Simulation summary

We ran r2SCAN+rVV10 on the (11-26) surface of Ge2Te3 [R-3m] and found that its surface energy per unit area is 0.39 J/m2. When the (11-1) surface of BaSrCoN2 [C2/m] is calculated with r2SCAN, the surface energy per unit area is 0.55 J/m2. We ran phonons at Γ and the response to a field (r2SCAN) on Cu2CdCl4 [P-42m] and found that its static relative permittivity supplied to AMSET is 7.5 and its effective polar phonon energy is 15 meV. We ran HSE06 on Ba2Zr7O16 [R-3] and found that its calculated electronic band gap is 5.43 eV. When jeppeite (K2Ti6O13) [C2/m] is calculated with r2SCAN, the r2SCAN electronic dielectric constant is 4.80. When PdCrTiO6 [P42nm] is calculated with Boltzmann equation in r2SCAN+U (remark: without scattering by spins), the κ_lat anisotropy ratio (max/min) at 300 K from BTE calculations using r2SCAN with a Hubbard U correction is 1.00, the lattice thermal conductivity along the least conductive direction at 300 K (BTE, r2SCAN+U) is 9.92 W/(m K) and the average lattice thermal conductivity at 300 K (r2SCAN+U) is 9.92 W/(m K). We ran r2SCAN on scheelite-type silver pertechnetate [I4_1/a] and found that its heat of formation is -1.24 eV atom⁻¹. When MgZn2Se3 [Cc] is calculated with r2SCAN, the density is 4.54 g/cc, the energy relative to competing phases is 13 meV per atom and the cohesive energy of the solid is 3.09 eV atom⁻¹.